Simulation summary

formula & space group & system & functional & remark & net spin magnetisation per cell [μ_B] & largest local spin magnetic moment μ_spin [μ_B] \\
\hline
cubic BAs & F-43m & Ni substituting for B, 1 in 27 & DFT-LDA & doubtful & 0.000 & 0.000 \\
Mg2Cd2ZnTe5 & No. 119 & substitutional In impurity at the Cd site (In_Cd), 25% In & DFT (PBEsol) & doubtful & 0.250 & 0.057 \\